Computed values

Formula; Symmetry; System; Theory; Remark; Result
monoclinic InVO4; #12; -; HSE06; -; "high-frequency dielectric constant ε∞ 4.62; optical refractive index 2.15; birefringence δ 0.376; normal-incidence reflectance below the band gap 0.133; electronic contribution to the polarizability 10.3 Å³ per formula unit"
monoclinic YAgMo2O8; #12; p-type carriers; r²SCAN with spin–orbit coupling; -; "(PF/τ)_max (300 K) 12 ×10¹⁰ W/(m K² s); (PF/τ)_max (600 K) 17 ×10¹⁰ W/(m K² s); (PF/τ)_max (900 K) 17 ×10¹⁰ W/(m K² s)"
monoclinic SrInTaO5; #15; free carriers (electrons); r²SCAN with spin–orbit coupling; -; "(PF/τ)_max (300 K) 2.8 ×10¹⁰ W/(m K² s); (PF/τ)_max (600 K) 7.6 ×10¹⁰ W/(m K² s); (PF/τ)_max (900 K) 13 ×10¹⁰ W/(m K² s)"
monoclinic RuPSe; #14; p-type carriers; r²SCAN with spin–orbit coupling; The undoped crystal's own electrons and holes change the coefficient by 10 μV/K or more up to 10¹⁹ per cm³ at 600 K and up to 10²⁰ at 900 K, and the second set's often at heavier doping and lower temperature too. Those values hang on the gap, and on giving electrons and holes the same relaxation time. r2SCAN usually makes a gap too narrow. HSE06 gives these bands a gap of 0.81 eV; "600 K Seebeck coefficient when doped to 1e+18 carriers per cubic centimeter 151 μV K⁻¹; 600 K Seebeck coefficient when doped to 1e+19 carriers per cubic centimeter 300 μV K⁻¹; 600 K Seebeck coefficient when doped to 1e+20 carriers per cubic centimeter 188 μV K⁻¹; 600 K Seebeck coefficient when doped to 1e+21 carriers per cubic centimeter 80 μV K⁻¹"
cubic BaY2O4; #227; -; r2SCAN; -; "upper limit of the phonon spectrum 565 1/cm; phonon band center 279 1/cm; TD derived from the average phonon frequency 536 K; maximum phonon gap width Δω_max 55 1/cm; ZPVE 51.9 meV per atom; specific isochoric heat capacity cv at T = 298 K 0.388 J/(g K)"
CaAl2O(BO3)2; R-3c; at 300 K; r2SCAN; -; "median heat-carrier MFP 8.3 nm; median group velocity of heat-carrying phonons 3.3 km/s; thermal-conductivity-weighted median phonon lifetime 2.3 ps"
FeGeAsO; P4/nmm; -; r²SCAN+rVV10; In frozen waves, with the same functional and other k-points, the mode nearest to the one at 323 cm⁻¹ lies at 282, so that frequency is doubtful; "dω/dP of the highest-frequency phonon 8.2 cm-1/GPa; Grüneisen constant of the highest-frequency vibration 0.54; minimum of −∂ln ωi/∂ln V over modes with ωi ≥ 50 cm-1 -0.75; elastic bulk modulus 30 GPa"
monoclinic C8H14O12Sr2; #14; -; r²SCAN+rVV10; without LO-TO splitting; top zone-centre optical mode 3635 1/cm
rhombohedral SbSiTe3; #148; at 600 K; r²SCAN+rVV10; -; "cutoff frequency for 50% of the phonon heat transport 27 1/cm; cutoff frequency for 90% of the phonon heat transport 70 1/cm"
YAlO3; Pmc21; -; r2SCAN; -; highest polar longitudinal optical phonon frequency 890 1/cm
AgZn2AlS4; I-42m; holes; HSE06 with spin–orbit coupling; -; "600 K Seebeck coefficient when doped to 1e+18 carriers per cubic centimeter 777 μV K⁻¹; 600 K Seebeck coefficient when doped to 1e+19 carriers per cubic centimeter 579 μV K⁻¹; 600 K Seebeck coefficient when doped to 1e+20 carriers per cubic centimeter 384 μV K⁻¹; 600 K Seebeck coefficient when doped to 1e+21 carriers per cubic centimeter 201 μV K⁻¹"
AgAuIn2O4; P-6m2; -; r2SCAN; -; formation enthalpy -1.2 eV/atom
Cu2Ga2Te3S; C2; at 600 K; r²SCAN+rVV10; -; "cutoff frequency for 50% of the phonon heat transport 37 1/cm; cutoff frequency for 90% of the phonon heat transport 71 1/cm"
trigonal CaSnTeO6; #149; -; r2SCAN; -; "F_vib including zero-point energy at 50 K 72 meV per atom; F_vib including zero-point energy at 100 K 70 meV per atom; F_vib including zero-point energy at 200 K 62 meV per atom; F_vib including zero-point energy at 298 K 47 meV per atom; F_vib including zero-point energy at 600 K -34 meV per atom; F_vib including zero-point energy at 1000 K -195 meV per atom"
hexagonal CaAgP; #189; -; HSE06 with spin–orbit coupling; -; "intrinsic electrical conductivity in the a direction divided by the relaxation time at 300 K 0.011 ×10¹⁸ per Ω m s; intrinsic electrical conductivity in the a direction divided by the relaxation time at 600 K 0.16 ×10¹⁸ per Ω m s; intrinsic electrical conductivity in the a direction divided by the relaxation time at 900 K 0.51 ×10¹⁸ per Ω m s; undoped electrical conductivity over relaxation time along the c axis at 300 K 0.044 ×10¹⁸ per Ω m s; undoped electrical conductivity over relaxation time along the c axis at 600 K 0.53 ×10¹⁸ per Ω m s; undoped electrical conductivity over relaxation time along the c axis at 900 K 1.4 ×10¹⁸ per Ω m s"
monoclinic CaLa2PdO6; #14; at 300 K; r2SCAN; -; "3rd-order/2nd-order force ratio in percent for thermal displacements with classical statistics 15; percentage of the inverse lifetime of heat-carrying phonons due to four-phonon collisions 9; percentage of κ_lat carried by phonon coherences 11"
rhombohedral MgZn2IrO6; #146; -; r²SCAN and HSE06; -; highest polar longitudinal optical phonon frequency 737 1/cm
rhombohedral La6UO12; #148; at 600 K; r2SCAN; -; "cutoff frequency for 50% of the phonon heat transport in 100 nm grains 56 1/cm; cutoff frequency for 90% of the phonon heat transport in 100 nm grains 162 1/cm"
trigonal WSeS; #164; -; r2SCAN; -; "fixed-lattice el-ph contribution to dE_g/dT at 300 K -0.16 meV/K; fixed-lattice el-ph contribution to ΔEg(ZPR) -27 meV; electron-phonon renormalization of the band gap at 300 K (fixed lattice) -60 meV"
orthorhombic Sr2MgCrN4; #59; -; r2SCAN; -; static dielectric constant κ 15
tetragonal SrAuAl6; #123; -; PBEsol with spin–orbit coupling; -; "ωp (E ∥ a) 4.4 eV; Drude plasma energy ħω_p in the c direction 3.6 eV"
triclinic hilgardite (Ca2B5O9Cl·H2O); #1; p-type carriers; r²SCAN with spin–orbit coupling; -; "900 K Seebeck coefficient when doped to 1e+18 carriers per cubic centimeter 795 μV K⁻¹; 900 K Seebeck coefficient when doped to 1e+19 carriers per cubic centimeter 596 μV K⁻¹; 900 K Seebeck coefficient when doped to 1e+20 carriers per cubic centimeter 398 μV K⁻¹; 900 K Seebeck coefficient when doped to 1e+21 carriers per cubic centimeter 195 μV K⁻¹"
La2MnGaO6; P21/c; at 300 K; r²SCAN+U; -; "cutoff frequency for 50% of the phonon heat transport 53 1/cm; cutoff frequency for 90% of the phonon heat transport 238 1/cm"
rhombohedral CdAlAsSe; #160; free carriers (electrons); r²SCAN with spin–orbit coupling; -; "300 K Seebeck coefficient when doped to 1e+18 carriers per cubic centimeter -229 μV K⁻¹; 300 K Seebeck coefficient when doped to 1e+19 carriers per cubic centimeter -79 μV K⁻¹; 300 K Seebeck coefficient when doped to 1e+20 carriers per cubic centimeter -22 μV K⁻¹"